Calculated properties

BEEF-vdW run on Ge4C [C2/m], (110) surface, 7.2 Å film finished: work function = 4.44 eV
r2SCAN+SOC run on CsCl-type LaTl (110) surface, thickness t = 8.3 Å finished: calculated bandgap = 0.00 eV
r²SCAN run on Pb3Zr2TiO9 [Cm], In substituting for Zr, 1 in 6 finished: calculated maximum gap around the Fermi energy = 2.998 eV, calculated E_LUMO − E_HOMO = 0.000 eV
PBEsol run on trigonal Ba3Fe2PbO9 [No. 164], neutral oxygen vacancy (V_O) (next to 2 Fe), cell size N_atoms = 30 finished: D(E) averaged from about 0.4 eV below to about 0.4 eV above EF = 0.293 states/eV per atom, spin polarization ratio near the Fermi energy = -22.78 %, net spin magnetic moment per cell = 13.77 μ_B, highest spin magnetic moment among all atomic sites = 2.663 μ_B
LDA run on MgRh4Zn2In [P4/mmm], Au substituting for Mg, 1 in 4 (remark: doubtful: it includes the strain energy of another functional's geometry) finished: energy of substitution = 1.59 eV
r2SCAN+rVV10 run on tetragonal Fe3Co3Ni (110) surface [No. 107], thickness t = 3.5 Å finished: D(E) averaged from about 0.2 eV below to about 0.2 eV above EF = 0.923 states/eV per atom, spin polarization ratio near the Fermi energy = -67.67 %, highest spin magnetic moment among all atomic sites = 3.187 μ_B
PBEsol run on triclinic Y2Nb2C3 [No. 2], neutral native niobium interstitial (Nb_i), 35-atom simulation cell, with respect to the elemental phases finished: formation enthalpy = 4.19 eV
MS-B86bl run on Fe2Ni3Pt4 [Fmm2] finished: D(E) averaged from about 0.4 eV below to about 0.4 eV above EF = 0.726 states/eV per atom, spin polarization ratio near the Fermi energy = -38.99 %, highest spin magnetic moment among all atomic sites = 3.177 μ_B
r²SCAN run on monoclinic Au4Sn2Bi3 (110) surface [No. 12], thickness t = 7.9 Å finished: surface energy σ = 0.45 J m⁻²
r2SCAN+SOC run on monoclinic BaAg6In6 [No. 12], neutral indium vacancy (V_In) (site 2 of 3), 26-atom simulation cell, with respect to the elemental phases (remark: doubtful: it includes the strain energy of another functional's geometry) finished: formation enthalpy = 1.16 eV
r²SCAN run on cubic Rb2AgNiF6 [No. 225] finished: D(E) averaged from about 0.2 eV below to about 0.2 eV above EF = 0.155 states/eV per atom, spin polarization ratio near the Fermi energy = 99.99 %, highest spin magnetic moment among all atomic sites = 1.349 μ_B
rVV10 run on rhombohedral GeRhTe3 [No. 148], sheet, 2 layers thick finished: energy of cleavage = 0.44 J m⁻²
HSE06 run on orthorhombic Rb4Al5In [No. 44] finished: ρ = 2.937 g/cm^3, average nearest-neighbour interatomic distance = 3.057 Å, lattice parameter a = 6.413 Å, lattice parameter b = 15.96 Å, lattice parameter c = 6.538 Å, mean In–neighbor distance (4 nearest neighbors) = 2.785 Å
HSE06 run on tetragonal Li8N2Te [No. 109], nitrogen-site phosphorus (P_N), 1 out of 8 finished: energy of substitution = -0.60 eV
PET-OMat-S+D3(BJ) (machine-learned potential) run on triclinic HfZr3S4Se4 [No. 1], neutral selenium vacancy (V_Se) (site 4 of 4), 24-atom simulation cell, with respect to the elemental phases finished: formation enthalpy = 3.29 eV
PBEsol run on hexagonal VFeSb (11-20) surface [No. 194], thickness t = 6.5 Å (remark: doubtful) finished: average nearest-neighbour interatomic distance = 2.568 Å, separation of the film's two opposite outermost atomic planes = 5.004 Å, minimum atomic pair distance r_min = 2.522 Å